Simulation summary

LAK on r2SCAN geometries run on germanium-doped GaAs (F-43m) with a dopant concentration of 8.1×10²⁰ atoms/cm³ (3.7% of the arsenic replaced), periodic dopants in the neutral charge state, lattice vectors of the r2SCAN-relaxed undoped host, spin-orbit effects omitted (remark: not checked against measurements) finished: energy shift upon doping of the lowest component of the split valence band maximum = -0.526 eV, VBM spectral weight (lowest split component) = 10 %, doping-induced shift of the second-lowest sublevel of the split valence band edge = 0.172 eV, Bloch spectral weight of the second level of the split VBM in order of increasing energy = 89 %
LAK on r2SCAN geometries run on Si3Ge (P-4m2) with Al on 2.08% of the Ge sites (2.5×10²⁰ cm⁻³), ordered alloy, periodic array of neutral dopants, at the undoped r2SCAN lattice, no spin-orbit coupling (remark: not checked against measurements) finished: energy shift upon doping of the lowest component of the split valence band maximum = -0.257 eV, VBM spectral weight (lowest split component) = 7 %, doping-induced shift of the second-lowest sublevel of the split valence band edge = 0.060 eV, Bloch spectral weight of the second level of the split VBM in order of increasing energy = 91 %